At the one-shot HSE06 on r2SCAN+rVV10 orbitals and geometries level, a free-standing (001) film of 6 cation layers cut from tetragonal (P42/nmc) HfO2 (indexed on a 3.6 × 3.6 × 5.2 Å cell, with 2 × (O replaced by 2 F) on each face per 25 Å² cell) (remark: not checked against measurements; it may have no barrier to the lower form; only metastable) shows a surface energy (mean of both faces, relative to the crystal and free HF and H2O at 0 K) of -0.8 J m-2, a relative energy (references: monoclinic P21/c bulk, free HF and free H2O, 0 K) of -52.4 meV per cation, a total-energy change per oxygen atom of the bare film replaced by 2 F, with uptake of HF and release of H2O (exothermic if negative) of -1.681 eV and an ionisation energy change ΔIE from the bare film (bulk band-edge reference, two-face average) of 0.41 eV.